crystal	space group	theory	remark	result
BaScGaTe₄	No. 111	MACE-MPA-0 (machine-learned potential)	-	formation energy from the elements -1.07 eV atom⁻¹
KRbAuBr₃Cl	No. 6	DFT-HSE06	-	lowest optical phonon frequency at Γ (imaginary shown as negative) 44.45 cm^-1
CuGe2As3	Cm	DFT-PBEsol	-	mean atomic volume 21.9 Å3/atom
Be₂SiGeP₃Sb	No. 1	PBEsol+SOC	-	mean atomic volume 18.5 Å3/atom
tetragonal scheelite lutetium niobate	-	WC	doubtful: it includes the strain energy of another functional's geometry	formation energy from the elements -3.25 eV atom⁻¹
InGa₅As₆	No. 146	PET-MAD-S 1.6 (machine-learned potential)	-	mean atomic volume 23.7 Å3/atom
MoAgPt	No. 107	PET-OMAD-S (machine-learned potential)	without LO-TO splitting	highest optical phonon frequency at Γ 226 cm^-1
MnInAl₂	No. 139	RPA@PBEsol	doubtful: it includes the strain energy of another functional's geometry	formation energy from the elements 0.03 eV atom⁻¹